r2SCAN+U run on Y2MnCrO6 (space group P21/c) finished: K/μ = 2.13, P-wave velocity V_P = 7.43 km/s, transverse acoustic velocity = 4.00 km/s, mean acoustic wave velocity = 4.46 km/s, Debye temperature T_D = 595 K, κ_L,min = 1.7 W/mK
r2SCAN run on As1 Ge2 Rh3 Sc3 (space group P-62m) finished: shortest Rh–As bond length = 2.53 Å, shortest Rh–Ge bond length = 2.55 Å, shortest Sc–As bond length = 2.78 Å
r2SCAN shifted to the HSE06 gap run on Li1 Na3 S6 Th2 (space group C2/m) finished: refractive index n for 589 nm light polarised normal to (001) = 2.22, n_b(589 nm) = 2.34, n (E ∥ a, λ = 589 nm) = 2.35
r2SCAN run on La1 Pd4 Sn2 Y1 (space group P-6m2), Sn-119 Moessbauer spectrometry finished: δ(Sn) relative to CaSnO3 or SnO2 = 1.66 mm/s, QS(Sn) = -1.18 mm/s, Sn-site V_zz = 14.2 ×10²¹ V/m², η of the EFG at Sn = 0.00
r2SCAN run on Ra2EuBiO6 (space group R-3) finished: calculated E_g = 0.42 eV
r2SCAN run on Ga2(HPO3)3·4H2O (space group P21) finished: shear modulus of elasticity = 18.4 GPa, Young modulus = 45.7 GPa, Poisson's coefficient ν = 0.24, D_calc = 2.57 g/cc, inverse volume compressibility = 26.3 GPa, universal elastic anisotropy index = 2.8
r2SCAN+U run on Ba6 Cl6 F12 Mn2 Zn1 (space group P-3) finished: effective mass of holes in the c direction = 8.6 m₀
GW (G0W0@r2SCAN) run on SbS2 (space group C2/m) finished: calculated min. direct gap = 1.37 eV, Z(VBM) = 0.75, CBM quasiparticle weight Z = 0.77, calculated band gap including spin-orbit coupling = 1.36 eV, calculated minimum direct band gap with spin-orbit coupling = 1.36 eV